Simulation summary

Experimentally, NaO3Ta (orthorhombic, Pnma) has a band gap of 4.1 eV (direct). With PBE, we obtain for NaO3Ta [R-3, rhombohedral] a calculated band gap of 4.69 eV.